1. amorphous InGaZnO4 (a-InGaZnO4), In atom (bonded to 6 O at 2.06 to 2.34 Å), defect-free quenched configuration #4: r2SCAN with semicore states (remark: such values missed their lab check, which had only other elements; a learned potential made the glass) quadrupole coupling constant C_Q of ¹¹⁵In -290 MHz